crystal	method	remark	electronic dielectric constant	static relative permittivity
amorphous MgO/P2O5-doped SiO2 (10.3 mol% MgO and 3.1 mol% P2O5)	r2SCAN+rVV10	a learned potential made the glass	2.22	4.40
a-Al2O3-SnO2-In2O3 (28.6 mol% Al2O3 and 14.3 mol% In2O3, balance SnO2)	r2SCAN+rVV10	a learned potential made the glass	3.73	13.1
a-SnO2-ZnO-SiO2-In2O3 (31.9 mol% ZnO, 14.9 mol% SiO2 and 6.4 mol% In2O3, balance SnO2)	r2SCAN+rVV10	a learned potential made the glass	3.92	13.3
a-SiO2-Y2O3-Al2O3 (24.3 mol% Y2O3 and 7.2 mol% Al2O3, balance SiO2)	r2SCAN+rVV10	a learned potential made the glass	2.89	9.36
amorphous As35Ge13Se52	r2SCAN+rVV10	a learned potential made the glass	7.59	10.7
a-Ga0.57In0.43O1.5	r2SCAN+rVV10	a learned potential made the glass	4.01	15.0
a-Al0.9Mg0.1O0.58N0.58	r2SCAN+rVV10	a learned potential made the glass	3.54	9.51
amorphous As6Se87Te7	r2SCAN+rVV10	a learned potential made the glass	7.83	11.2
a-Ta2O5-Al2O3-HfO2 (27.9 mol% Ta2O5 and 27.1 mol% Al2O3, balance HfO2)	r2SCAN+rVV10	a learned potential made the glass	3.80	15.1
a-Zr0.53Hf0.47O2	r2SCAN+rVV10	a learned potential made the glass	4.59	22.6
amorphous Zr-Y-Hf-O-N (cation ratio Zr:Y:Hf = 70:21:9, N/(N+O) = 0.08)	r2SCAN+rVV10	a learned potential made the glass	4.77	24.6
a-Sn0.59Zn0.41O1.59	r2SCAN+rVV10	a learned potential made the glass	4.29	15.2
a-Zn0.64Sn0.31In0.05O1.335	r2SCAN+rVV10	a learned potential made the glass	4.30	14.8
amorphous Nb2O5-doped TiO2 (5.8 mol% Nb2O5)	r2SCAN+rVV10	a learned potential made the glass	5.54	32.8
a-Al2O3-TiO2-Ta2O5 (38.5 mol% Al2O3 and 9.6 mol% Ta2O5, balance TiO2)	r2SCAN+rVV10	a learned potential made the glass	3.90	14.1
a-Se48Ge35Te17	r2SCAN+rVV10	a learned potential made the glass	8.86	14.7